First-principles data

Crystal & Case & Method & Remark & Lower limit of log10 r$_{uptake}$(Mo(110)) − log10 r$_{uptake}$(Si$_3$N$_4$) at 550 °C & log10(uptake rate on Mo(110) / uptake rate on Si$_3$N$_4$) at 550 °C, upper limit \\
\hline
bare Mo(110) vs. amorphous Si$_3$N$_4$, NH$_2$ and NH densities 4.3 and 4.3 nm⁻² & initial uptake of MoCl5 after the inhibitor 1,3-dimethylimidazol-2-ylidene (100 Pa; a layer with a one-molecule gap in each cell wherever it stays), at 10 Pa precursor & transition-state theory on rev-vdW-DF2//r²SCAN+rVV10 (no better than guessing on published processes) & this method missed its lab check on sticking probabilities; first steps on ideal surfaces, not a film's selectivity; one patch of a glass that a learned potential made; the limits are for a further step that takes 1 s or no time; the slab has a lower form; this approach missed its lab check on selectivity; uptake on Mo(110) may be too high; uptake on Si3N4 may be too high & 0.4 & 1.4 \\